First-principles data

| Crystal | Symmetry | Method | Valence spin splitting [meV] | Valence spin splitting coefficient α [eV Å] | Conduction spin splitting [meV] | Conduction spin splitting coefficient α [eV Å] |
|---|---|---|---|---|---|---|
| ordered LaI2.5Cl0.5 | Pm, no. 6 | r2SCAN with spin–orbit coupling | 7 | 0.13 | 4 | 0.06 |